First-principles data

Formula  Symmetry  System  Method  Remark  Result
Hf(cyclo[CCHCHCHCH])(CH3)2Cp adsorbed on Si-terminated HfSi(210) (axes b < c < a)  -  -  rev-vdW-DF2  an adsorbate's ring lies on the surface, and has nearly left its metal  net Bader charge on the adsorbate -1.16 e; work function change on adsorption (one adsorbate per 2.14 nm²) -0.44 eV; highest harmonic wavenumber of the adsorbate 3165 cm-1
amorphous oxide of In and Ga in the atomic ratio 1:5  -  Ga atom (bonded to 4 O at 1.85 to 1.88 Å) (the higher in coupling of 2 such), sample 5, generated by quenching, no defect introduced  r²SCAN with semicore states  such values missed their lab check; a learned potential made the glass  quadrupole coupling C_Q of ⁷¹Ga 13.9 MHz
ordered In₀.₇₅Al₀.₂₅As  P4̄3m  Te_As, ordered alloy  r²SCAN+rVV10 with HSE06 band edges + a hydrogenic model with r²SCAN's band mass  spin-orbit coupling matters here, and is left out; this method missed its lab check  transition level above valence band (+1/0) 1.03 eV; transition level below conduction band (+1/0) 0.00 eV
the aqueous equilibrium [Pt(C3H4N2)(H2O)3]²⁺ + C3H4N2 ⇌ [Pt(C3H4N2)2(H2O)2]²⁺ + H2O  -  ligand, in any protonation state: pyrazole  r²SCAN-D4/SMD//B3LYP-D4 with no outer waters  the same calculation in ωB97M-V/SMD missed its lab check; the method's mean absolute error on like measurements is 10.1 log units  log10 of the binding constant at 25 °C 13.8
Si(111) surface with each topmost Si atom bonded to one H atom  -  etch step (*Si)2SiI2 + HI(g) → (*Si)SiI3 + *SiH (HI breaking the Si-Si back bond; once the site has reacted with 1 HI), 1.15 nm² surface cell  RPBE//r²SCAN+rVV10  not checked against measurements; other bonds change too  reaction energy (from the separated reactants to the product) 1.56 eV
one Cl atom replacing one O atom in amorphous In-Ga-Zn oxide (In:Ga:Zn atomic ratio 2:2:1)  -  -  HSE  a learned potential made the glass; not checked against measurements; a lower hop is often missed; one hop doesn't show how mobile it is; the sites that gave a value needn't be typical  standard deviation over sites of the lowest single-hop barrier (charge +1, Cl moves to another place) 0.50 eV
hydrogen-passivated Ge(100)-2×1 surface with one hydrogen atom on each dimer atom  -  etch step (*Ge)2(*GeH)Ge• + SF4(g) → (*Ge)2(*GeH)GeF + SF3(g) (the dangling bond taking F from SF4), 1.28 nm² surface cell  RPBE//r²SCAN+rVV10  r2SCAN+rVV10 missed its lab check on barriers; semilocal DFT tends to lower or remove radicals' barriers  activation barrier (from the adsorbed state) 0.51 eV; transition-state energy (relative to the separated reactants) 0.57 eV; reverse barrier (from the adsorbed products) 0.93 eV; overall barrier (largest rise from any state to a later one, desorption included) 0.57 eV
In-Ga-Zn oxide (amorphous, 10:1:1 metal atomic ratio)  -  O atom (bonded to 2 In and 1 Zn; to 3 In and 1 Zn without the defect; 3.35 Å from the defect) at interstitial H (charge -1; as a hydroxyl; nearest metals Ga at 2.4 Å, In at 2.6 Å, In at 2.7 Å, In at 2.7 Å and In at 3.2 Å)  HSE06 on r²SCAN geometries  such values missed their lab check; a learned potential made the glass; metals trap two of the electrons, and in HSE06 such forms are almost never as stable as charge +1; includes a lasting rearrangement of the glass  quadrupole coupling C_Q of ¹⁷O 5.03 MHz
fluorinated (0001)-oriented alpha-phase Al₂O₃, fluorine areal density 10.2×10¹⁴ cm⁻²  -  ligand transfer F* + Al(CH3)3 → CH3* + AlF(CH3)2, which hands CH3 to a top Al atom (originally bonded to 2 O and 2 F; already with 2 CH3 in place of as many F), 1.37 nm² surface cell  r²SCAN+rVV10  the starting surface has a lower form  C-Al distance at the transition state (a bond that the reaction forms) 2.01 Å; Al-F distance at the transition state (a bond that the reaction forms) 2.30 Å; Al-C distance at the transition state (a bond that the reaction breaks) 2.99 Å; lower bound on the transition state's imaginary frequency 96 cm-1
wurtzite AlN  P63mc  Be on Al's site next to Mg on Al's site, charge -1, spin 1/2, about Cs symmetry, nucleus: N with 4 Al at 1.88 to 1.90 Å, 2.92 Å from the atom with the most spin, mean of 2 alike  r²SCAN on HSE06 geometries  in a test radical the isotropic part was over 25% off the all-electron value  isotropic ¹⁴N hyperfine coupling a 2.20 MHz; axial ¹⁴N hyperfine coupling b (A∥ = a + 2b) 1.97 MHz
hydroxylated monoclinic HfO2(-111), with 2.3 terminal OH and 2.3 bridging OH per nm²  -  band of the Mo-O stretch of O bonded to Mo (one mode per cell) at the reacting site after the step O-H* + O-MoO2Cl* → (O)2MoO2* + HCl (earlier: MoO2Cl2 binds at O-H and loses Cl as HCl), 1.3 nm² cell  r²SCAN+rVV10  other bonds also changed, which the equation doesn't show; the product may have lower forms  mean length of the stretching bonds 1.684 Å; Cartesian force constant between the bond's two atoms (along the bond) 49.9 eV/Å²
bixbyite In2O3  Ia-3  Mo on In's site next to Zn on In's site, charge +2, on the In site with 6 O at 2.13 to 2.23 Å, atom: O with 1 Mo at 1.81 Å and 2 In at 2.38 Å, 1.8 Å from the defect  HSE06 ΔSCF on r²SCAN geometries  such values missed their lab check  core-level O 1s binding-energy shift (relative to the perfect crystal) 1.65 eV
lone Ni atom adsorbed on Cu(110) with both in-plane lattice constants expanded by 1.5%  -  -  r²SCAN+rVV10  the adatom is metastable, as it's lower once it enters or rearranges the surface  energy change on exchange with a surface atom -0.185 eV
S-segregated Ir(111)/wz-AlN(0001̄) coincidence interface, N-terminated  -  most favorable segregation site, 1 solute per 0.77 nm², supercell with 4:3 surface cells, rotation angle 30°, in-plane strains in AlN of 1% and 1%  r²SCAN  an idealized interface, with no sites tried inside the AlN  shortest S-Ir distance from the solute 2.26 Å; shortest S-N distance from the solute 2.90 Å; Bader charge of the S solute -0.24 e; Voronoi volume of the S solute 14.6 Å³
short-circuited W(110)/Hf₀.₅Zr₀.₅O₂(001)/W(110) capacitor with a polar Pca2_1 film  -  8-cation-layer film, cation-ordered, strained bcc W electrodes matching the film, abrupt single domain, cubic fluorite taken as zero polarization, Ti in place of W in the top electrode's first plane, the top interface at the tail of P  TASK on r²SCAN+rVV10 geometries  not checked against measurements  shift of the top interface's electron barrier from the unmodified interface's -0.45 eV
AlF2I adsorbed on Al-terminated D023-ZrAl3(110)  -  -  detailed balance with unit sticking on optB88-vdW//rev-vdW-DF2  the same calculation in rev-vdW-DF2 missed its lab check on binding energies  log10 of the desorption rate constant in s⁻¹ (200 °C) -7.6; log10 of the desorption rate constant in s⁻¹ (300 °C) -3.2; log10 of the desorption rate constant in s⁻¹ (400 °C) -0.2